Within GGA-PBEsol, Ti2Ag5 (space group R-3m) (at 6 GPa) is found to have a density of states within about 0.2 eV of the Fermi energy of 0.574 states/eV per atom.
Within GGA-PBEsol, Ge4 Pt1 S3 Te2 (space group I4mm, tetragonal) is found to have a density of states within about 0.2 eV of the Fermi energy of 0.317 states/eV per atom.
MgIrRuFeC (space group Pmmm) was studied in HSE (remark: not the ground state), where its density of states within about 0.2 eV of the Fermi energy equals 0.239 states/eV per atom, its spin polarisation of the electronic states near the Fermi level equals -37.22 %, its Voigt–Reuss–Hill shear modulus equals 104.5 GPa, its Hill-averaged Young's modulus equals 268.6 GPa, its largest local magnetic moment (spin contribution) equals 3.146 μB and its Voigt-Reuss-Hill Poisson ratio ν_VRH equals 0.285.
Within rev-vdW-DF2, In2 Te1 (space group Cmcm, orthorhombic) (at 2 GPa) is found to have a density of states within about 0.2 eV of the Fermi energy of 0.420 states/eV per atom.
Sc3Pd4Zn2 (space group C2/m) was studied in LDA, where its density of states within about 0.2 eV of the Fermi energy equals 0.520 states/eV per atom.
Within GGA-PBEsol, Ca5PdAg4 (space group P4/mmm) (-0.5% uniaxial strain along [100]) is found to have a density of states within about 0.2 eV of the Fermi energy of 0.596 states/eV per atom, a strain energy per atom of 0.027 meV atom⁻¹ and a uniaxial stress (+ tensile, − compressive) of -0.203 GPa.
Within HSE, C1 Ge3 Si2 Sn2 (space group Cmm2, orthorhombic) (sheared by +4.5% between the [001] and [010] axes) is found to have a density of states within about 0.2 eV of the Fermi energy of 0.065 states/eV per atom.
Within r²SCAN, Mn3 Pd1 Sn4 Y2 (space group P-4m2, tetragonal) is found to have a density of states within about 0.2 eV of the Fermi energy of 0.573 states/eV per atom, a spin polarisation of the electronic states near the Fermi level of -31.28 %, a Voigt–Reuss–Hill shear modulus of 18.74 GPa, a Hill-averaged Young's modulus of 51.08 GPa, a c11 of 82.08 GPa and a c12 of 43.83 GPa.
WC-type NbN (space group P-6m2) (+3% shear strain between [11-20] and [1-100]) was studied in MVS, where its density of states within about 0.2 eV of the Fermi energy equals 0.061 states/eV per atom.
Ir7 Ta1 (space group Fm-3m, cubic) was studied in HSE03, where its density of states within about 0.2 eV of the Fermi energy equals 0.481 states/eV per atom.
Within r²SCAN, Ti3Co5 (space group Cmmm) is found to have a density of states within about 0.2 eV of the Fermi energy of 0.540 states/eV per atom, a spin polarisation of the electronic states near the Fermi level of 5.26 % and a largest local magnetic moment (spin contribution) of 1.219 μB.
Within r²SCAN+SOC, La2Ir3CuGa4 (space group P-4m2) (+2% biaxial strain in the (110) plane, other dimensions held) is found to have a density of states within about 0.2 eV of the Fermi energy of 0.685 states/eV per atom.
Within TM, Pt (platinum) (space group R-3m, rhombohedral) ((0001) in-plane biaxial strain of -1%) is found to have a density of states within about 0.2 eV of the Fermi energy of 1.651 states/eV per atom, a Fermi velocity averaged over the Fermi surface of 3.921 10⁵ m/s, a strain energy per atom of 3.881 meV atom⁻¹ and an average in-plane stress (tensile positive) of -4.823 GPa.
Within GGA-PBEsol, Ge1 Ni1 Ta1 (space group P4/nmm, tetragonal) is found to have a density of states within about 0.2 eV of the Fermi energy of 0.782 states/eV per atom.
Within GGA-PBEsol, O6 Pt2 Sr1 (space group P-31m, trigonal) is found to have a density of states within about 0.2 eV of the Fermi energy of 1.102 states/eV per atom, a Voigt–Reuss–Hill shear modulus of 35.83 GPa, a Hill-averaged Young's modulus of 95.82 GPa, a c11 of 197.7 GPa, a c12 of 121.1 GPa and a c13 of 64.18 GPa.
InSb (indium antimonide) (space group P-6m2, hexagonal) (using the InBi cell parameters) was studied in HSE (remark: doubtful: it relaxed to a cell whose proportions differ from the given one's by over 8%), where its density of states within about 0.2 eV of the Fermi energy equals 0.456 states/eV per atom and its Fermi velocity averaged over the Fermi surface equals 11.71 10⁵ m/s.
Within GGA-PBEsol, Co4 Fe1 Zn1 (space group C2/m, monoclinic) is found to have a density of states within about 0.2 eV of the Fermi energy of 0.842 states/eV per atom, a spin polarisation of the electronic states near the Fermi level of -54.39 % and a largest local magnetic moment (spin contribution) of 2.489 μB.
InGaPSb (space group P3m1) was studied in r²SCAN, where its density of states within about 0.2 eV of the Fermi energy equals 0.111 states/eV per atom.
Within r²SCAN+D3(BJ)-ATM+SOC, NbGe2 (niobium digermanide) (space group I4/mmm, tetragonal) (+1.5% (001) biaxial strain, out-of-plane dimension fixed) is found to have a density of states within about 0.2 eV of the Fermi energy of 0.304 states/eV per atom, a Fermi velocity averaged over the Fermi surface of 7.238 10⁵ m/s, a strain energy per atom of 8.122 meV atom⁻¹ and an average in-plane stress (tensile positive) of 5.224 GPa.
Within HSE, Ca1 Eu1 Fe4 Si4 (space group Cmmm, orthorhombic) (-3% (010) biaxial strain, out-of-plane dimension fixed) is found to have a density of states within about 0.2 eV of the Fermi energy of 0.308 states/eV per atom, a spin polarisation of the electronic states near the Fermi level of 25.81 % and a largest local magnetic moment (spin contribution) of 6.837 μB.
Within r²SCAN, Fe3 Si2 (space group R-3m, rhombohedral) (-2.25% (0001) biaxial strain, out-of-plane dimension fixed) is found to have a density of states within about 0.2 eV of the Fermi energy of 0.544 states/eV per atom, a spin polarisation of the electronic states near the Fermi level of -11.64 % and a largest local magnetic moment (spin contribution) of 2.120 μB.
Ag2Al (space group Cmmm) (+1% uniaxial strain along [010], other dimensions held) was studied in r²SCAN, where its density of states within about 0.2 eV of the Fermi energy equals 0.247 states/eV per atom, its strain energy per atom equals 0.890 meV atom⁻¹ and its uniaxial stress (+ tensile, − compressive) equals 1.587 GPa.
WAs2 (tungsten diarsenide) (space group C2/m, monoclinic) was studied in r²SCAN+rVV10, where its density of states within about 0.2 eV of the Fermi energy equals 0.392 states/eV per atom.
Within r²SCAN+D3(BJ), Ag1 Ca4 O5 (space group I4/m, tetragonal) is found to have a density of states within about 0.2 eV of the Fermi energy of 0.485 states/eV per atom.
Within GGA-PBEsol, Nb1 Ni3 (space group P6_3/mmc, hexagonal) is found to have a density of states within about 0.2 eV of the Fermi energy of 0.556 states/eV per atom.
Within GGA-PBEsol, Mn2Co3Pt2Ni (space group I-4m2) is found to have a density of states within about 0.2 eV of the Fermi energy of 1.381 states/eV per atom, a spin polarisation of the electronic states near the Fermi level of 30.59 % and a largest local magnetic moment (spin contribution) of 2.614 μB.
Te (tellurium) (space group Pm-3m, cubic) (at 6 GPa) was studied in r²SCAN, where its density of states within about 0.2 eV of the Fermi energy equals 0.488 states/eV per atom and its Fermi velocity averaged over the Fermi surface equals 17.25 10⁵ m/s.
Al1 Cu1 (space group P-6m2, hexagonal) was studied in r²SCAN, where its density of states within about 0.2 eV of the Fermi energy equals 0.263 states/eV per atom, its Fermi velocity averaged over the Fermi surface equals 11.87 10⁵ m/s and its total energy with respect to the Cmcm structure equals 156.9 meV atom⁻¹.
TiNb6In (space group Amm2) (at 1.5 GPa) was studied in GGA-PBEsol, where its density of states within about 0.2 eV of the Fermi energy equals 0.916 states/eV per atom.
Within BEEF-vdW, CuSnSb2 (space group I-42d) (at 3 GPa) is found to have a density of states within about 0.2 eV of the Fermi energy of 0.529 states/eV per atom.
Fe2 Mn1 (space group P-3m1, trigonal) was studied in TM, where its density of states within about 0.2 eV of the Fermi energy equals 0.972 states/eV per atom, its Fermi velocity averaged over the Fermi surface equals 3.375 10⁵ m/s, its spin polarisation of the electronic states near the Fermi level equals 48.22 % and its largest local magnetic moment (spin contribution) equals 2.037 μB.
F6 Rb1 Ru1 Tl1 (space group F-43m, cubic) (using the KTlRuF6 cell parameters) was studied in r²SCAN (remark: doubtful: the average over energy may be far from the value at the Fermi level itself, and can even change the other way), where its density of states within about 0.2 eV of the Fermi energy equals 0.883 states/eV per atom.